Compound & Symmetry & System & Functional & Calculated band gap E_g [eV] \\
\hline
ZrNbTi2Si4 & Pmmm & - & r²SCAN & 0.00 \\
C6H4F8N2O6 & P-1 & +0.8% (100) biaxial strain & r²SCAN+D3(BJ) & 4.85 \\
CaYPTe & R3m & with the lattice vectors of CaLaPTe & HSE & 1.38 \\
Mn2CuGa & F-43m & - & LDA & 0.00 \\